formula; space group; case; method; remark; result
amorphous In-Ga-Zn oxide (In:Ga:Zn = 3:1:1); -; "Zn atom (with a share of the trapped electrons; neighbours O at 1.95, 1.99 and 2.11 Å; nearest metal Ga at 2.34 Å; 3.88 Å from the defect) at interstitial H (charge -1; as a hydroxyl; nearest metals Zn at 2.3 Å, Zn at 2.4 Å, Ga at 2.5 Å, Ga at 2.6 Å and In at 2.6 Å)"; r²SCAN; "not checked against measurements; a learned potential made the glass; it may ionize in a larger cell; metals trap two of the electrons, and in HSE06 such forms are almost never as stable as charge +1; without the cell's charged background, about 0.2 eV higher per unit of positive charge; with the core hole its sign may differ"; "ΔE_B(Zn 1s, initial state) with respect to the pristine-film Zn average 0.59 eV; Zn 1s binding energy shift in the initial-state approximation, relative to the same atom without the defect 0.43 eV"
elementary step cyclo[CH₂CH₂CH₂CHCH]_ads → cyclo[CH₂CH₂CHCHCH]_ads + H_ads at the Al-terminated Al₃Ti(110) surface; -; -; optB88-vdW//rev-vdW-DF2; not checked against measurements; ΔE_r (each adsorbed species calculated separately) 0.24 eV
Si; -; Ga–Fe complex (Ga_Si–Feᵢ), charge +1, spin 2, about Cs symmetry, nucleus: Si with 3 Si at 2.35 to 2.37 Å, 1 Ga at 2.44 Å and 1 Fe at 2.81 Å, 2.81 Å from the atom with the most spin; r²SCAN on HSE06 geometries; the isotropic part lacks core polarization; "isotropic part of the ²⁹Si hyperfine tensor -9.76 MHz; anisotropic part b of the silicon-29 hyperfine interaction (where A∥ = a + 2b) -0.84 MHz"
bare TiN(100) surface; -; "bis(cyclopentadienyl)dihydridomolybdenum adsorbed on a full inhibitor layer of acetic acid (bound by AcOH → C2H3O2* + ½ H2; 5.6 per nm²), less one molecule per cell,, 1.78 nm² cell"; r²SCAN+rVV10; -; "d(C_ads–Ti_surf), shortest 3.15 angstrom; z(Mo, precursor) − z(top heavy atom, undisturbed layer) 1.0 angstrom; net charge of the adsorbed molecule by Bader charge analysis 0.01 e"
reaction HfCl* → Hf* + Cl* on Si-terminated HfSi(210) (axes b < c < a); -; -; optB88-vdW//rev-vdW-DF2; the same calculation in rev-vdW-DF2 missed its lab check; activation energy (E_a) relative to the adsorbed reactant state 1.16 eV
TS3 structure on the Ge–O cleavage pathway of Ge(OH)₃-OGe(OH)₃ (a molecular model of GeO₂) reacting with H₂SO₄ in water; -; "3 further explicit waters, etchant at 1 mol/L, its parts already together, associative path; at this point: H transfer"; B3LYP-D4/C-PCM; -; "Ge–O distance to the leaving group 2.001 angstrom; modulus of the imaginary frequency ω_i 510 cm-1"
TiSi₂; Fddd; Si randomly substituted for Ti, 2.9 per 100 lattice sites, or 9% of the Ti sites; GGA-PBEsol; -; density of states at the Fermi level 0.39 states/(eV atom)
amorphous In-Ga-Zn-O (In:Ga:Zn = 1:3:2); -; "O atom (bonded to 2 Ga and 1 Zn; 3.78 Å from the defect) at an O vacancy holding one H (charge +1; as H on metal; the missing O was bonded to 3 Ga; nearest metals Ga at 1.7 Å, Ga at 1.9 Å, Ga at 2.0 Å, Zn at 3.5 Å and Zn at 3.5 Å)"; HSE06 on r²SCAN geometries; "such values missed their lab check; a learned potential made the glass"; ¹⁷O quadrupole coupling constant (C_Q) 5.80 MHz
NH₂- and NH-covered beta-phase Si₃N₄(0001) (6.0 and 6.0 per nm², respectively); -; "C atom (in C7H9Ru; bonded to 3 H and C) of the adsorbed product of the step N-H* + Ru(EtCp)2 → N-Ru(EtCp)* + EtCpH, coverage 0.67 per nm²"; r²SCAN+rVV10; the product may have lower forms; "d_C-H 1.09 angstrom; C-C bond distance 1.52 angstrom; height above the topmost non-hydrogen atom of the adsorbate-free surface 2.6 angstrom"
wurtzite GaN with Ca on 8.33% of the cation sites and Ge on 8.33% of the cation sites; -; stress-free, one quasi-random Ga40Ca4Ge4N48 cell; r²SCAN+rVV10; -; "effective coordination number of gallium 3.9; mean bond length around Ga 1.946 angstrom; effective coordination number of calcium 4.0; mean bond length around Ca 2.239 angstrom; effective coordination number of germanium 3.9; mean bond length around Ge 1.891 angstrom"
non-polar orthorhombic (Pbcn) HfO2 with Mg on 3.12% of the cation sites and compensating vacancies on 1.56% of the O sites; -; clamped to the polar phase's (001) plane at 0% biaxial strain, in its own lowest orientation, one quasi-random Hf31MgO63 cell; HSE06 on r²SCAN+rVV10 geometries; not checked against measurements; "ΔE_HOMO relative to the polar Pca2_1 film, aligned at the anions -0.29 eV; conduction-band offset relative to the polar Pca21 film (anion-aligned) -0.07 eV"
cobalt cluster containing 4 atoms, supported on aluminum(111); -; lowest form found, unreacted with the surface; r²SCAN+rVV10; "this method missed its lab check; a larger cell may hold a lower, longer shape; rests on an intact structure that is metastable against reacting with the surface"; "energy gain per atom on clustering of isolated adatoms (positive if clustering is favourable) 0.68 eV; energy cost of splitting off one atom as an isolated adatom 0.97 eV; E_b/n relative to isolated gas-phase atoms (positive = bound) 3.84 eV; splitting energy into 2-atom + 2-atom adsorbed clusters 1.42 eV"
phosphosilicate glass with one P to eight Si (modelled as Si32P4O74); -; one CO molecule, at one cell's lowest site, centred 3.23 Å from the nearest atom of the undisturbed glass, closest contact C to O 3.14 Å; rev-vdW-DF2 on r²SCAN+rVV10 geometries; "not checked against measurements; the glass is a bond-switching model"; energy of solution from the gas phase (negative if energetically favourable) -0.35 eV
a-SiC:H with 42 at.% H (modeled as Si₄₀C₄₄H₆₀); -; reaction Si-C + HF → Si-F + H-C of one molecule with one Si-C bond, at one 1.95 Å bond picked as typical, with the attacked Si bonded to 1 H and 3 C, and the leaving C to 4 Si at angles of 108°, 109° and 110° to the bond; PBE0-D3(BJ) on r²SCAN+rVV10 geometries; "the glass is a bond-switching model; the highest of 2 saddles; a higher saddle may lie on the way"; calculated HOMO–LUMO gap of the transition-state cell at Γ 4.30 eV
reaction Ru(C2H5)Cp(CO)2* → RuCp(CO)2* + C2H5* on Ru(10-15); -; -; harmonic transition-state theory on rev-vdW-DF2; this method missed its lab check on barriers; "log10 k_f(200 °C) in s⁻¹ 2.0; log10 k_f(300 °C) in s⁻¹ 4.1; log10 k_f(400 °C) in s⁻¹ 5.5; log10 k_b (s⁻¹ per site, unit coverages) at 300 °C -14.0; reactive sticking coefficient at 300 °C (log10) 0.0"
freestanding (001)-oriented nonpolar Pbcn Hf₀.₅Zr₀.₅O₂ thin film with a thickness of 5 cation layers; -; indexed on a 5.0 × 5.7 × 5.2 Å cell, Hf and Zr in alternate planes, bare; r²SCAN+rVV10; "the same calculation in HSE06 missed its lab check; the k-mesh can miss a band edge"; ionisation potential from the bulk valence band maximum averaged over the two faces 7.48 eV
hydroxylated (0001) surface of α-Al₂O₃ at a bridging OH coverage of 15.3 nm⁻²; -; "band of the bend of OH bonded to two Al (the 3rd highest in wavenumber of 3 such; one mode per cell) at the reacting site before the step O-H* + HfCl4 → O-HfCl3* + HCl, 1.4 nm² cell"; GGA-PBEsol; "not checked against measurements; less sure, as it couples to atoms that were held; rough, from few k-points"; IR intensity per cell summed over both in-plane directions 680 km/mol
gas-phase reaction Ca(iPr-amd)2 + H2O → Ca(OH)(iPr-amd) + HiPr-amd; -; iPr-amd: N,N'-diisopropylacetamidinato; ωB97M(2)//PBE0-D3(BJ); "not checked against measurements; the saddle lies below the separated products; the reactants first form a complex; the barrier from the reactants' complex may be much higher"; ΔH^‡ at 298 K for one step, referenced to isolated reactants -67.1 kJ mol⁻¹
Ti(OMe)4 adsorbed on α-cristobalite SiO2(101) with 2.4 OSiMe3 and 2.4 OH per nm²; -; coverage 0.61 per nm², intact; r²SCAN+rVV10; one of several forms of this termination; "E_def(surface) 0.24 eV; energy cost of distorting the adsorbate from its free geometry to its adsorbed geometry 0.08 eV; ΔE_int of the deformed adsorbate and slab -1.27 eV; change in nonlocal dispersion energy on adsorption -0.60 eV"
Mg monomer on bare MgO(100); -; -; transition-state theory on r²SCAN+rVV10; this method missed its lab check on barriers; "hopping rate per path in the easiest direction at 25 °C 1.9e+08 s⁻¹; hopping rate per path in the easiest direction at 100 °C 2e+09 s⁻¹; hopping rate per path in the easiest direction at 250 °C 3e+10 s⁻¹; hopping rate per path in the easiest direction at 400 °C 1.3e+11 s⁻¹"
CuAl₂; I4/mcm; migration of the F interstitial, at the highest saddle for diffusion along [001], F next to 4 Al; r²SCAN; rough, from a coarse k-mesh; defect relaxation volume 10.3 Å³
zinc-blende InP; F-43m; vacancy of In next to interstitial H, charge -2, C3v symmetry; HSE06 at r²SCAN's lattice; -; H–P bond length at the defect (64-site supercell, single k-point) 1.417 angstrom
wurtzite Al0.75Sc0.25N with Mg on 4.17% of the cation sites and Hf on 4.17% of the cation sites; -; stress-free, one quasi-random Al32Sc12Hf2Mg2N48 cell; GGA-PBEsol; the same calculation in r2SCAN+rVV10 missed its lab check; k_t^2 21.2 %
cubic rocksalt (B1) GaN with magnesium and zirconium substituting 16.7% and 16.7% of the cations, respectively; -; stress-free, one quasi-random Ga32Mg8Zr8N48 cell; HSE06 on r²SCAN+rVV10 geometries; not checked against measurements; "valence-band maximum relative to that of the wurtzite phase, aligned at the anions -0.03 eV; CBM offset from the wurtzite phase with alignment at the anions 0.14 eV"
gas-phase dissociative ionization e⁻ + BH2(NMe3) → BH2⁺ + NMe3 + 2 e⁻; -; -; PBE0-D3(BJ)//ωB97X-D3(BJ); not checked against measurements; 0 K thermochemical threshold energy 10.17 eV
antipolar orthorhombic (Pbca) ZrO2 with Nb on 12.5% of the cation sites and N on 6.25% of the anion sites; -; stress-free, one quasi-random Zr28Nb4O60N4 cell; GGA-PBEsol; not checked against measurements; "minimum pseudocubic lattice parameter 5.000 angstrom; intermediate pseudo-cubic cell parameter 5.062 angstrom; longest edge of the pseudocubic cell 5.232 angstrom"
H/Ni(110) with 17.7 H atoms nm⁻² adsorbed on the originally clean surface; -; reaction H(g) → H(surface), 0.68 nm² cell; r²SCAN+rVV10; "this method missed its lab check; its electronic state is in doubt"; avg. reaction energy, zero to current coverage -2.82 eV
B2 RuAl; Pm-3m; -; RPBE; not checked against measurements; resistivity–mean free path product, constant-λ approximation 5.72 ×10⁻¹⁶ Ω m²
low-density amorphous InGaZnO₄ (4.75 g/cm³); -; "O atom (bonded to 2 Ga and 1 Zn; 2.86 Å from the defect) at an O vacancy (charge 0; the missing O was bonded to 2 Ga and 1 Zn; nearest metals Zn at 1.3 Å, Ga at 1.6 Å, Ga at 1.7 Å, Ga at 3.5 Å and In at 3.8 Å)"; HSE06 on r²SCAN geometries; "such values missed their lab check; a learned potential made the glass"; ¹⁷O quadrupole coupling constant (C_Q) 5.67 MHz
the reaction CH3CHCH2* → CH2CHCH2* + H* on Al/Rh-terminated RhAl(110); -; -; optB88-vdW//rev-vdW-DF2; the same calculation in rev-vdW-DF2 missed its lab check; "activation energy (E_a) relative to the adsorbed reactant state 0.78 eV; transition-state energy relative to the gas-phase reactant -0.20 eV"
CH₃CH* → CH₃* + CH* on Si-terminated tetragonal WSi₂(112); -; -; rev-vdW-DF2; "this method missed its lab check; the surface itself rearranges"; activation energy (E_a) relative to the adsorbed reactant state 1.84 eV
one Li atom on a free-standing trigonal-prismatic (1H) MoSe₂ monolayer missing one Se atom from its upper face; -; -; RPBE on r²SCAN+rVV10 geometries; "not checked against measurements; the top is a crossing of two electronic states"; "energy barrier for penetration through the sheet from above, measured from the landing site 3.76 eV; energy barrier for penetration through the sheet from below, measured from the landing site 3.36 eV"